DFT results

Crystal	Symmetry	System	Functional	Average nearest-neighbour interatomic distance [angstrom]	Slab thickness d between the centres of the outermost atoms [angstrom]	Smallest interatomic separation [angstrom]
intermetallic NbMn	Cmmm	(010) facet, 6.7 Å slab	PBEsol	2.547	4.730	2.516